DFT results

Formula & Case & Functional & Remark & Result \\
\hline
hydroxylated HfO₂(1̄11) of the monoclinic phase, with 2.3 terminal and 2.3 bridging OH groups per nm² & reaction OH* + tBuOH → OtBu* + H2O (surface group's replacement), simulation cell of area 1.31 nm² & r2SCAN+rVV10 & - & saddle-point distance R(H···O) of the bond formed in the reaction 1.13 Å; saddle-point distance R(Hf···O) of the bond formed in the reaction 2.20 Å; saddle-point distance R(O···H) of the bond broken in the reaction 1.35 Å; saddle-point distance R(Hf···O) of the bond broken in the reaction 2.18 Å; lower limit on νi of the TS imaginary mode 238 cm^-1 \\
amorphous SiO₂ surface with an OH density of 4.1 nm⁻² & reaction O-H* + O-VO(OiPr)2* → (O)2VO(OiPr)* + iPrOH (later ligand exchange; following O-H* + VO(OiPr)3 → O-VO(OiPr)2* + iPrOH; the grafted V is bonded to one O of the surface), surface supercell of 1.45 nm² & r2SCAN+rVV10 & one patch of a glass that a learned potential made & TS distance between the H and O atoms that become bonded 1.14 Å; TS distance between the V and O atoms that become bonded 2.11 Å; transition-state interatomic distance of the O–H bond broken in the reaction 1.24 Å; transition-state interatomic distance of the V–O bond broken in the reaction 1.93 Å; minimum possible magnitude of the imaginary frequency at the saddle point 839 cm^-1 \\